PBEsol gives InAl2N3 in P-3m1 (+1.6% uniaxial strain along [11-20], other dimensions held) a total energy per atom referenced to zero strain of 3.231 meV per atom and a uniaxial stress σ (positive in tension) of 6.946 GPa.
PBEsol predicts that BiKTe$_2$ in R3m (at 3 GPa) has a static k value of 24.8.